Simulation summary

Ru (No. 194), tensile axis ∥ [10-10], all other σij = 0 / r2SCAN / distance between the Ru-Ru neighbours that the load stretches most (at 0% tensile strain) 2.704 Å / distance between the Ru-Ru neighbours that the load stretches most (at 1% tensile strain) 2.723 Å / distance between the Ru-Ru neighbours that the load stretches most (at 2.5% tensile strain) 2.751 Å / distance between the Ru-Ru neighbours that the load stretches most (at 5% tensile strain) 2.799 Å / distance between the Ru-Ru neighbours that the load stretches most (at 7.5% tensile strain) 2.849 Å / distance between the Ru-Ru neighbours that the load stretches most (at 10% tensile strain) 2.899 Å
gaseous YF2⁺, singlet, cation of: yttrium difluoride / ωB97X-D3(BJ) / zero-point energy 0.093 eV
CaF2 (Fm-3m), vacancy of Ca next to a vacancy of F, charge -1, atom: F with 3 Ca at 2.24 to 2.25 Å, 2.6 Å from the defect / r2SCAN / Bader charge of F (ground state) -0.83 e / change in the Bader charge of F (from the perfect crystal) 0.02 e
gas-phase reaction CH3CH(CH3)NCHCH3 → CH3CHCH2 + CH3CHNH / ωB97M(2)//PBE0-D3(BJ) (remark: the same calculation in ωB97M-V missed its lab check on main-group barriers) / activation enthalpy at 298 K (one step) 287.9 kJ/mol